Simulation summary

Compound	Space group	System	Method	Calculated Eg (direct) [eV]
Ge3Si3N8	Cc	+2% biaxial strain in the (001) plane	GLLB-SC	4.519